First-principles data

| compound | symmetry | functional | formation enthalpy [eV per atom] |
|---|---|---|---|
| hexagonal SnInSc$_4$N$_2$ | P$\bar{6}$m2, no. 187 | r2SCAN meta-GGA | -1.4 |